DFT results

clean Cu(111), surface Cu atom (bonded to 9 Cu, and to Cl of the adsorbate; level with the adsorbate-free surface's top heavy atom; one of 6 alike) beside reacted GeCl2 (split into Ge (on Cu) and 2 × Cl (on Cu)), surface coverage 1.14 nm⁻²; PBEsol ΔSCF on r2SCAN+rVV10 geometries (remark: its lab check passed, but had no case like this; other products may be lower); core-level Cu 2p3/2 binding energy (from the Fermi level, calibrated to one measured line): 932.62 eV; core-level Cu 2p3/2 binding-energy shift (relative to the substrate's own line): -0.20 eV